Computed values

| crystal | theory | remark | energy of the defect at the boundary minus that of the same defect in bulk NiSi [eV] |
|---|---|---|---|
| diffusion of the pair of substitutional Ti and a vacancy on Si sites along the (011) twin boundary in MnP-type NiSi | DFT (PBEsol) | not checked against measurements | -0.43 |